Task: estimate the revTPSS result for trigonal IrAlCoCu [P3m1].
Answer: net magnetization 0.35 μ_B/atom

Task: estimate the mBEEF result for cubic Laves phase YCo₂ (+1.6% biaxial strain in the (111) plane).
Answer: net magnetization 0.61 μ_B/atom
Measurements on unstrained YCo2 (amorphous) find a saturation moment per atom of 1.07 μB (per Co atom, extrapolated to 0 K).

Task: estimate the r2SCAN meta-GGA result for KUF6 [R-3].
Answer: net magnetization 0.12 μ_B/atom

Q: What does GAM give for ZrFeCo4 [F-43m] (-2.4% biaxial strain in the (001) plane)?
A: The net magnetization is 1.37 μ_B/atom.